Task: estimate the DFT-r2SCAN result for La8CoNi2Rh (P2/m).
Answer: occupation n_5d per La atom 2.2, occupied La 5d band center relative to the Fermi level -1.61 eV, occupation n_4f per La atom 0.2, occupied La 4f band center relative to the Fermi level -1.70 eV, occupation n_3d per Co atom 7.9 and occupied Co 3d band center relative to the Fermi level -1.79 eV

Q: What does r2SCAN+rVV10 give for RbCr5Te8 (C2/m)?
A: The occupation n_5p per Te atom is 4.5 and the occupied Te 5p band center relative to the Fermi level is -2.96 eV.

Task: estimate the DFT-r2SCAN result for RhIn3 (Pnma).
Answer: occupation n_4d per Rh atom 8.5, occupied Rh 4d band center relative to the Fermi level -2.61 eV, occupation n_5s per In atom 1.1, occupied In 5s band center relative to the Fermi level -5.78 eV, occupation n_5p per In atom 1.9 and occupied In 5p band center relative to the Fermi level -3.68 eV

Q: What does r2SCAN+rVV10 give for thallium(I) hydroxide (P21)?
A: The occupation n_1s per H atom is 0.3 and the barycentre of the filled part of the H 1s band referenced to the valence band edge Ev is -6.24 eV.

Task: estimate the r2SCAN+rVV10 result for AgTe3 (Im-3m).
Answer: occupation n_4d per Ag atom 9.9, occupied Ag 4d band center relative to the Fermi level -4.08 eV, occupation n_5s per Te atom 1.9, occupied Te 5s band center relative to the Fermi level -11.53 eV, occupation n_5p per Te atom 4.2 and occupied Te 5p band center relative to the Fermi level -3.28 eV

Q: What does r2SCAN+rVV10 give for Ag2ZrTe3 (P21/m)?
A: The occupation n_5p per Te atom is 4.5 and the barycentre of the filled part of the Te 5p band referenced to the valence band edge Ev is -2.79 eV.

Task: estimate the DFT-r2SCAN result for Lu7YO12 (I212121).
Answer: occupation n_2p per O atom 4.9 and barycentre of the filled part of the O 2p band referenced to the valence band edge Ev -2.02 eV

Task: estimate the DFT-r2SCAN result for pyrochlore neodymium zirconate.
Answer: occupation n_5d per Nd atom 1.2, barycentre of the filled part of the Nd 5d band referenced to the valence band edge Ev -2.38 eV, occupation n_4d per Zr atom 1.7, barycentre of the filled part of the Zr 4d band referenced to the valence band edge Ev -2.82 eV, occupation n_2p per O atom 4.9 and barycentre of the filled part of the O 2p band referenced to the valence band edge Ev -1.75 eV

Task: estimate the r2SCAN+rVV10 result for ordered PbI0.75Br1.25 (P3m1).
Answer: occupation n_6s per Pb atom 2.0, barycentre of the filled part of the Pb 6s band referenced to the valence band edge Ev -6.60 eV, occupation n_6p per Pb atom 1.5, occupation n_5p per I atom 5.2, barycentre of the filled part of the I 5p band referenced to the valence band edge Ev -1.23 eV and occupation n_4p per Br atom 5.4

Task: estimate the DFT-r2SCAN result for ordered ScGa4.5Al0.5 (P4/mmm).
Answer: occupation n_3d per Sc atom 2.1, occupied Sc 3d band center relative to the Fermi level -2.29 eV, occupation n_4s per Ga atom 1.1, occupied Ga 4s band center relative to the Fermi level -6.06 eV, occupation n_4p per Ga atom 2.0 and occupied Ga 4p band center relative to the Fermi level -4.07 eV

Q: What does DFT-r2SCAN give for SrYPd2In4 (Amm2)?
A: The occupation n_4d per Y atom is 1.9, the occupied Y 4d band center relative to the Fermi level is -2.29 eV, the occupation n_4d per Pd atom is 9.4, the occupied Pd 4d band center relative to the Fermi level is -3.29 eV, the occupation n_5s per In atom is 1.2 and the occupied In 5s band center relative to the Fermi level is -5.82 eV.

Q: What does DFT-r2SCAN give for LaNiZn2 (R3m)?
A: The occupation n_5d per La atom is 2.6, the occupied La 5d band center relative to the Fermi level is -2.03 eV, the occupation n_4f per La atom is 0.2, the occupied La 4f band center relative to the Fermi level is -1.47 eV, the occupation n_3d per Ni atom is 9.0 and the occupied Ni 3d band center relative to the Fermi level is -1.76 eV.

Q: What does r2SCAN+rVV10 give for C11H17ClO2 (P-1)?
A: The occupation n_2p per C atom is 2.9, the barycentre of the filled part of the C 2p band referenced to the valence band edge Ev is -4.62 eV, the occupation n_1s per H atom is 0.7, the barycentre of the filled part of the H 1s band referenced to the valence band edge Ev is -5.02 eV, the occupation n_2p per O atom is 4.7 and the barycentre of the filled part of the O 2p band referenced to the valence band edge Ev is -3.95 eV.

Q: What does DFT-r2SCAN give for HfZrTiNb (P4mm)?
A: The occupation n_5d per Hf atom is 3.0, the occupied Hf 5d band center relative to the Fermi level is -1.46 eV, the occupation n_4d per Zr atom is 3.1, the occupied Zr 4d band center relative to the Fermi level is -1.41 eV, the occupation n_3d per Ti atom is 2.8 and the occupied Ti 3d band center relative to the Fermi level is -1.43 eV.

Task: estimate the DFT-r2SCAN result for MgIn12Ga7 (R-3).
Answer: occupation n_4p per Ga atom 2.1 and occupied Ga 4p band center relative to the Fermi level -3.50 eV

Q: What does DFT-r2SCAN give for CsKPoO3 (P-3m1)?
A: The occupation n_2p per O atom is 5.1 and the barycentre of the filled part of the O 2p band referenced to the valence band edge Ev is -1.08 eV.

Task: estimate the DFT-r2SCAN result for RbLiInF5 (C2/c).
Answer: occupation n_2p per F atom 5.7 and barycentre of the filled part of the F 2p band referenced to the valence band edge Ev -0.93 eV

Q: What does DFT-r2SCAN give for Ra3Ge2B6O16 (P-1)?
A: The occupation n_2p per O atom is 5.0 and the barycentre of the filled part of the O 2p band referenced to the valence band edge Ev is -2.98 eV.

Q: What does r2SCAN+U give for TlFePaO5 (P-1)?
A: The occupation n_6s per Tl atom is 1.4, the barycentre of the filled part of the Tl 6s band referenced to the valence band edge Ev is -3.69 eV, the occupation n_6p per Tl atom is 0.6, the barycentre of the filled part of the Tl 6p band referenced to the valence band edge Ev is -3.26 eV, the occupation n_3d per Fe atom is 5.7 and the barycentre of the filled part of the Fe 3d band referenced to the valence band edge Ev is -5.66 eV.

Task: estimate the DFT-r2SCAN result for Sc2PdAl3 (P63/mmc).
Answer: occupation n_3d per Sc atom 1.8, occupied Sc 3d band center relative to the Fermi level -1.63 eV, occupation n_4d per Pd atom 9.3, occupied Pd 4d band center relative to the Fermi level -3.97 eV, occupation n_3p per Al atom 2.5 and occupied Al 3p band center relative to the Fermi level -3.21 eV

Task: estimate the DFT-r2SCAN result for LaGdIn6 (P4/mmm).
Answer: occupation n_4f per Gd atom 7.0, occupied Gd 4f band center relative to the Fermi level -5.59 eV, occupation n_5s per In atom 1.1, occupied In 5s band center relative to the Fermi level -5.25 eV, occupation n_5p per In atom 1.8 and occupied In 5p band center relative to the Fermi level -2.73 eV

Q: What does r2SCAN+rVV10 give for C9H9N3O6 (P-1)?
A: The occupation n_2p per N atom is 2.8 and the barycentre of the filled part of the N 2p band referenced to the valence band edge Ev is -5.07 eV.

Q: What does DFT-r2SCAN give for Zr2Mn3 (Fdd2)?
A: The occupation n_4d per Zr atom is 3.2, the occupied Zr 4d band center relative to the Fermi level is -1.86 eV, the occupation n_3d per Mn atom is 5.7 and the occupied Mn 3d band center relative to the Fermi level is -2.65 eV.

Task: estimate the DFT-r2SCAN result for Ti7Rh (Immm).
Answer: occupation n_3d per Ti atom 2.9, occupied Ti 3d band center relative to the Fermi level -1.33 eV, occupation n_4d per Rh atom 8.3 and occupied Rh 4d band center relative to the Fermi level -3.53 eV

Q: What does r2SCAN+rVV10 give for BaP15 (P-1)?
A: The occupation n_5p per Ba atom is 6.0, the occupied Ba 5p band center relative to the Fermi level is -14.50 eV, the occupation n_3p per P atom is 3.4 and the occupied P 3p band center relative to the Fermi level is -5.26 eV.

Q: What does DFT-r2SCAN give for ordered Ta0.5Nb0.5Al3 (P4/mmm)?
A: The occupation n_5d per Ta atom is 4.5, the occupied Ta 5d band center relative to the Fermi level is -2.36 eV, the occupation n_4d per Nb atom is 4.8, the occupied Nb 4d band center relative to the Fermi level is -2.27 eV, the occupation n_3p per Al atom is 2.1 and the occupied Al 3p band center relative to the Fermi level is -4.02 eV.

Q: What does r2SCAN+rVV10 give for PdF4 (P2/c)?
A: The occupation n_4d per Pd atom is 7.6, the barycentre of the filled part of the Pd 4d band referenced to the valence band edge Ev is -3.88 eV, the occupation n_2p per F atom is 5.4 and the barycentre of the filled part of the F 2p band referenced to the valence band edge Ev is -3.15 eV.

Task: estimate the r2SCAN+rVV10 result for K2Na2Sn3S8 (C2/c).
Answer: occupation n_3p per K atom 6.0, barycentre of the filled part of the K 3p band referenced to the valence band edge Ev -12.40 eV, occupation n_5s per Sn atom 1.2, barycentre of the filled part of the Sn 5s band referenced to the valence band edge Ev -7.65 eV, occupation n_5p per Sn atom 2.0 and occupation n_3p per S atom 4.8

Task: estimate the DFT-r2SCAN result for YAl5 (P6322).
Answer: occupation n_4d per Y atom 2.4, occupied Y 4d band center relative to the Fermi level -2.28 eV, occupation n_3p per Al atom 2.1 and occupied Al 3p band center relative to the Fermi level -3.80 eV

Q: What does r2SCAN+rVV10 give for Sr2PdPtBi4 (Amm2)?
A: The occupation n_6p per Bi atom is 3.7 and the occupied Bi 6p band center relative to the Fermi level is -3.03 eV.

Q: What does DFT-r2SCAN give for K2Br3F6 (C2/c)?
A: The occupation n_3p per K atom is 6.0, the occupied K 3p band center relative to the Fermi level is -11.71 eV, the occupation n_4p per Br atom is 4.3, the occupied Br 4p band center relative to the Fermi level is -2.84 eV, the occupation n_2p per F atom is 5.5 and the occupied F 2p band center relative to the Fermi level is -3.84 eV.

Q: What does DFT-r2SCAN give for Ir2InB (Imm2)?
A: The occupation n_2p per B atom is 2.4 and the occupied B 2p band center relative to the Fermi level is -5.06 eV.